* β-gallium monosulfide: DFT-HSE06 theoretical Eg 2.40 eV [experimental value: band gap 2.5 eV]
* Al2Cu9Y3 in Immm, No. 71: DFT-r2SCAN theoretical Eg 0.00 eV
* BiAl23In8P32 in P-42m, No. 111: r2SCANh theoretical Eg 1.22 eV
* InSb3Te6 in R3m: r2SCAN+rVV10 theoretical Eg 0.00 eV
* VPrO3 in Pnma, No. 62: DFT-HSE06 (remark: 4f levels left out) theoretical Eg 2.74 eV
* lead monoselenide in Cmcm, No. 63: DD-RSH-CAM with spin-orbit coupling theoretical Eg 0.85 eV [experimental value: PbSe (phase not stated): band gap 0.26 eV (300 K, thermal band gap)]
* β-trigermanium tetranitride in P63/m, No. 176: DFT-r2SCAN theoretical Eg 2.67 eV
* β-mercuric peroxide: DFT-HSE06 theoretical Eg 2.21 eV
* W2VO8 in C2/m, No. 12: r2SCAN+rVV10 theoretical Eg 0.00 eV
* ZnDy2S4 in Pnma, No. 62: DFT-HSE06 (remark: 4f levels left out) theoretical Eg 3.28 eV [experimental value: ZnDy2S4 (orthorhombic): band gap 3.1 eV]
* SnCd4Ag8Si3Te8Se8 in C2, No. 5: DD-r2SCANH with spin-orbit coupling theoretical Eg 1.13 eV
* TbO4N in P-421m, No. 113: DFT-HSE06 (remark: 4f levels left out) theoretical Eg 5.22 eV
* Ga4CdSb4S in R3m, No. 160: DFT-HSE06 theoretical Eg 0.71 eV
* Tb2PbSe4 in P2/m, No. 10: DFT-HSE06 (remark: 4f levels left out) theoretical Eg 2.15 eV
* trifluorosulfonium tetrafluoroborate in Pnma, No. 62: DD-RSH-CAM theoretical Eg 12.15 eV
* Sc24Ge8ON16 in P-6m2, No. 187, no spin: DFT-r2SCAN theoretical Eg 0.00 eV
* BiSb3Se6 in P21/m, No. 11: r2SCANh theoretical Eg 0.96 eV
* MgKAs in P4/nmm, No. 129: DFT-r2SCAN theoretical Eg 1.80 eV
* defect chalcopyrite mercury selenogallate: G0W0 with spin-orbit coupling theoretical Eg 1.96 eV [experimental value: band gap 1.95 eV (300 K, unpolarized, optical absorption)]
* KCuO in I4/mmm: TASK theoretical Eg 2.24 eV
* NiGd4Te2 in Pnma, No. 62: DFT-HSE06 theoretical Eg 0.00 eV
* willemite (zinc orthosilicate): an optimally tuned hybrid with spin-orbit coupling theoretical Eg 6.47 eV [experimental value: band gap 5.4 eV (willemite)]
* Cs24Pr8Sb15O48B in P3m1, No. 156: DFT-r2SCAN (remark: 4f levels left out) theoretical Eg 3.17 eV
* LiAuI4 in P21/c: DFT-HSE06 theoretical Eg 1.17 eV